| Crystal | Space group | Case | Functional | Result |
|---|---|---|---|---|
| AgBiOSe | P4/nmm | - | r2SCAN+D3(BJ)-ATM | volume 19 Å³/atom |
| WPt2(0 0 1) surface | Cmcm | film thickness 4.5 Å | EAM (force field) | surface energy 2.0 J/m2 |